formula; symmetry; system; functional; remark; result
ClF₃ on an amorphous HfO₂ film surface with [OH] = 6.7 nm⁻²; -; molecular adsorption, coverage 0.84 nm⁻²; HSE06-D3//r²SCAN+rVV10; "not checked against measurements; one small patch, and a learned potential made the glass; at best metastable, as a reacted form is lower in r2SCAN+rVV10"; electronic adsorption energy ΔE_ads, exothermic negative -1.09 eV
borophosphosilicate glass with a 3:2:14 molar ratio of boron to phosphorus to silicon (model composition Si₂₈B₆P₄O₇₅); -; one NH3 molecule, at rest in the deepest energy well of a single cell, centered 2.17 Å from the closest atom of the undisturbed matrix, with a closest contact of 1.67 Å between N and B; r²SCAN+rVV10; the glass is a bond-switching model; "ω_harm of the guest (7th highest mode, fixed host) 840 cm-1; ω_harm of the guest (8th highest mode, fixed host) 830 cm-1; ω_harm of the guest (9th highest mode, fixed host) 440 cm-1; ω_harm of the guest (10th highest mode, fixed host) 220 cm-1; ω_harm of the guest (11th highest mode, fixed host) 200 cm-1; ω_harm of the guest (12th highest mode, fixed host) 190 cm-1"
diamond cubic Si; Fd-3m; interstitial As, charge 0, spin 1/2, about Cs symmetry, nucleus: Si with 4 Si at 2.36 Å, 5.29 Å from the atom with the most spin, mean of 2 alike; DD-PBE0 on HSE06 geometries; the isotropic part lacks core polarization; "isotropic hyperfine constant a(²⁹Si) -15.6 MHz; anisotropic part b of the silicon-29 hyperfine interaction (where A∥ = a + 2b) -0.94 MHz"
bare Mo(110); -; "reaction CHO2* → H* + CO2 at a full inhibitor layer of HCOOH (bound by HCOOH → CHO2* + ½ H2; 7.2 per nm²), 1.54 nm² cell"; transition-state theory on r²SCAN+rVV10; this method missed its lab check on layers' densities and losses; "k_B T² d ln k_des/dT for the gaseous product at 250 °C 1.29 eV; log10(A_des / s⁻¹) for the gaseous product at 250 °C 17.0; log10(k_des/s⁻¹) of the gaseous product at 250 °C 4.5"
amorphous InGaZnO4 (cooled at 3 K/ps); -; 96 O atoms, defect-free, quenched sample 8; r²SCAN; "not checked against measurements; a learned potential made the glass"; "atom-to-atom spread (1σ) of the initial-state O 1s shift 0.33 eV; most negative initial-state O 1s XPS chemical shift from the mean binding energy -0.75 eV; maximum initial-state O 1s CLS (site BE minus the atoms' mean BE) 0.76 eV"
bare Cu(111); -; "reaction Hf(NMe2)4 → Hf(NMe2)3* + NMe2* (Hf(NMe2)4 = tetrakis(dimethylamido)hafnium) at a full inhibitor layer of hexafluoroacetylacetone (enol) (bound by Hhfac → C5HO2F6* + ½ H2; 2.7 per nm²), 1.48 nm² cell"; r²SCAN+rVV10; "not checked against measurements; the inhibitors move aside, over an unknown barrier"; reaction energy with the products still adsorbed, referenced to the separated reactants 0.86 eV
non-crystalline SiO₂ with 4.1 surface OH groups per square nanometer; -; "Mo(CO)6 adsorbed on a full inhibitor layer of bis(dimethylamino)dimethylsilane (bound by SiMe2(NMe2)2 + H* → SiC4H12N* + C2H7N; 2.1 per nm²), simulation cell cross-section 1.45 nm²"; r²SCAN+rVV10; "one patch of a glass that a learned potential made; the slab has a lower form"; "minimum distance between oxygen atoms of the molecule and surface oxygen atoms 2.83 angstrom; precursor Mo height above the top non-hydrogen atom of the undisturbed layer 1.3 angstrom; Bader charge of the adsorbate -0.03 e"
pristine (100) surface of TiN; -; reaction phenol → C6H5O* + H* (by C-H scission, with the H going to the surface's N), simulation cell cross-section 1.16 nm²; rev-vdW-DF2//r²SCAN+rVV10; r2SCAN+rVV10 missed its lab check on barriers; "activation barrier from the adsorbed state 1.31 eV; ΔE_TS (vs. separated reactants) 0.38 eV"
Al(CH₂CHCH₂)Cl₂ adsorbed on the Al/Rh termination of RhAl(110); -; -; rev-vdW-DF2; this method missed its lab check; "adsorbate binding energy (negative = attractive) -2.56 eV; formation energy relative to Al(s), CH₄(g), HCl(g) and H₂(g) -1.31 eV"
SiF₂I₂* ⟶ SiF₂I* + I* at the Si-terminated (011) facet of IrSi (lattice constants b < a < c); -; -; harmonic transition-state theory on r²SCAN+rVV10//rev-vdW-DF2; the same calculation in rev-vdW-DF2 missed its lab check on barriers; "base-10 logarithm of the forward reaction rate constant in s⁻¹ at 200 °C 10.2; base-10 logarithm of the forward reaction rate constant in s⁻¹ at 300 °C 10.7; base-10 logarithm of the forward reaction rate constant in s⁻¹ at 400 °C 11.0; log10 of the reverse rate constant in s⁻¹ at 300 °C, per site at unit coverages -7.7; log10 of the reactive uptake coefficient per gas-surface collision at T = 300 °C -0.6"
surface reaction CNH_ads → CN_ads + H_ads on Al₃Sc(111), Al/Sc termination; -; -; harmonic transition-state theory on optB88-vdW//rev-vdW-DF2; "the same calculation in rev-vdW-DF2 missed its lab check on barriers; the surface itself rearranges"; log10 of the reverse rate constant in s⁻¹ at 300 °C, per site at unit coverages 0.2
gaseous SiO(OH)2⁻; -; doublet, anion of: dihydroxooxosilicon; ωB97X-D3(BJ); -; "Hirshfeld atomic charge of Si 0.12 e; Hirshfeld charge of the lone O atom attached to the central Si atom -0.64 e; q_Hirshfeld per OH ligand -0.25 e; Si Hirshfeld spin population 0.69; Hirshfeld spin population of the monatomic O ligand on the central Si 0.12; Hirshfeld spin density on each hydroxide ligand 0.09"
GaN; -; aluminum-for-gallium substitution next to an oxygen-for-nitrogen substitution, charge state +1; r²SCAN; such values missed their lab check; "initial-state N 1s core-level shift ΔE_B with respect to the perfect crystal for the atom at 2.3 Å from the defect centre 0.22 eV; N 1s binding-energy shift from the defect-free crystal in the initial-state approximation (average of 2 atoms 2.4 Å from the defect center) 0.21 eV; initial-state N 1s core-level shift ΔE_B with respect to the perfect crystal for the atom at 3.0 Å from the defect centre 0.47 eV; initial-state N 1s core-level shift ΔE_B with respect to the perfect crystal for the atom at 3.3 Å from the defect centre 0.49 eV; N 1s binding-energy shift from the defect-free crystal in the initial-state approximation (average of 2 atoms 3.8 Å from the defect center) 0.52 eV; N 1s binding-energy shift from the defect-free crystal in the initial-state approximation (average of 2 atoms 4.1 Å from the defect center) 0.51 eV"
gas-phase dissociative ionization e⁻ + Ga(hfac) → Ga⁺ + hfac + 2 e⁻; -; hfac: hexafluoroacetylacetonato; ωB97M-V//ωB97X-D3(BJ); not checked against measurements; thermochemical threshold at 0 K 10.49 eV
tetragonal (P42/nmc) HfO2 with Sc on 12.5% of the cation sites and compensating vacancies on 3.12% of the O sites; -; stress-free, one quasi-random Hf28Sc4O62 cell; r²SCAN+rVV10; "this method missed its lab check; the tetragonal cell is distorted, and is tetragonal only on average"; energy referenced to the polar Pca21 structure 12.3 meV per formula unit
the aqueous conversion of [Bi(NH3)2(H2O)6]³⁺ (dodecahedral, singlet) to [Bi(NH3)2(H2O)4]³⁺ (pentagonal pyramidal, singlet); -; balanced by liquid water; ωB97M-V/SMD//B3LYP-D4 with no outer waters; not checked against measurements; ΔG°(25 °C) 3.2 kJ/mol
gas-phase dissociation Si(NEtMe)(OMe)2⁺ → Si(NEtMe)(OMe)⁺ + OCH3; -; -; ωB97M-V//ωB97X-D3(BJ); not checked against measurements; 0 K dissociation energy 5.10 eV
non-crystalline HfO₂ layer over a non-crystalline InGa₃Zn₂O₈ underlayer; -; model's only O atom bonded to one Ga, one Hf and one In in the amorphous InGa3Zn2O8 in a stack; PBEsol on HSE06 geometries; "atoms' shifts narrowly missed their lab check; one small model of the interface"; initial-state ΔE_B(O 1s) relative to the mean E_B inside amorphous InGa₃Zn₂O₈ -0.83 eV
amorphous Si3N4 with 4.3 NH2 and 4.3 NH per nm²; -; "(benzene)(1,3-cyclohexadiene)ruthenium adsorbed on a full inhibitor layer of acetylacetone (enol) (bound by Hacac + NH2* → C5H7O2* + NH3; 3.4 per nm²), 1.16 nm² cell"; transition-state theory on r²SCAN+rVV10; "not checked against measurements; one patch of a glass that a learned potential made; the slab has a lower form; with estimated vibrations"; log10 of the rate coefficient for molecular desorption in s⁻¹ at 150 °C 11.9
(101̄4) facet of CoCl₂; -; reaction Co(NH3)* + NH3(g) → Co(NH3)2* at a top Co atom (originally bonded to 5 Cl), 1.49 nm^2 surface supercell; RPBE//r²SCAN+rVV10; not checked against measurements; energy of reaction for ligand uptake -0.34 eV
a-Al₂O₃ with 7.2 F/nm²; -; reaction Al* + F* + Hhfac(g) → Al(hfac)* + HF(g) at a top Al atom (originally bonded to 2 O and 2 F), 1.11 nm^2 surface supercell; r²SCAN+rVV10; "not checked against measurements; one patch of a glass that a learned potential made; the surface is metastable, as it has a lower form"; energy of reaction for ligand uptake -0.64 eV
titanium adatom defect on an unsupported 2H-MoS₂ monolayer with 4% in-plane biaxial tensile strain; -; -; HSE; not checked against measurements; binding energy of the free neutral atom to the sheet (positive if bound) 2.74 eV
the gas-phase dissociative ionization e⁻ + SnFI → SnF⁺ + I + 2 e⁻; -; -; ωB97M-V//ωB97X-D3(BJ); not checked against measurements; thermochemical threshold at 0 K 9.91 eV
reaction cyclo[CCHCHCHCH]* → CHCHCHCHC* on Ru/Si-terminated CsCl-type RuSi(110); -; -; r²SCAN+rVV10//rev-vdW-DF2; the same calculation in rev-vdW-DF2 missed its lab check; reaction barrier measured from the adsorbed reactant 1.36 eV